First-principles data

Calculations on tetragonal EuYTl2 (P4/mmm) with r2SCAN meta-GGA yield a DOS at the Fermi level of 0.62 per eV per atom.
Calculations on CaB3O3(OH)5·H2O (P-1) with r²SCAN+rVV10 yield a Pugh's ratio B/G of 1.73, a longitudinal sound velocity vL of 5.72 km s⁻¹, a transverse wave speed cT of 3.27 km s⁻¹, an average elastic wave velocity vm of 3.63 km s⁻¹, a TD of 532 K and a minimum phonon thermal conductivity of 1.7 W/mK.